First-principles data

Q: What does transition-state theory on r²SCAN+rVV10 give for the reaction O-[C3H9Si]* + MoCp2H2 → O-MoH(C5H5)2* + [C3H9Si]H (MoCp2H2 = bis(cyclopentadienyl)dihydridomolybdenum) at a full inhibitor layer of (dimethylamino)trimethylsilane (bound by SiMe3(NMe2) + H* → SiC3H9* + C2H7N; 2.8 per nm²), less one molecule per cell, on amorphous SiO2 with 4.1 OH per nm² (1.45 nm² cell, gas at 10 Pa) (remark: not checked against measurements; from a constrained structure, not a true saddle; one patch of a glass that a learned potential made; the slab has a lower form; with estimated vibrations)?
A: The log10 of the net rate per site in s⁻¹ at 150 °C, ignoring competing reactions is -30.9, the log10 of the net rate per site in s⁻¹ at 250 °C, ignoring competing reactions is -25.1 and the log10 of the net rate per site in s⁻¹ at 350 °C, ignoring competing reactions is -21.1.